| Crystal | Space group | System | Functional | Result |
|---|---|---|---|---|
| AlNbCN | P3m1 | Hf substituting for Nb (next to 1 C and 4 N), 1 in 12 | r2SCAN+rVV10 | near-Fermi-level density of states (DOS, window half-width ≈ 0.4 eV) 0.166 states/eV per atom |
| KLi2As | Pmmn | - | DFT-LDA | ΔEf -0.6 eV atom⁻¹ |
| mercury zinc telluride (HgZn4Te5) | Imm2 | - | HSE06 hybrid DFT | ΔEf -0.5 eV atom⁻¹ |
| Ti-W-Ni compound Ti2WNi | P4/mmm | neutral nickel-on-titanium antisite defect, calculated in a cell of 32 atoms | r2SCAN meta-GGA | greatest distance moved by any host atom 0.133 Å |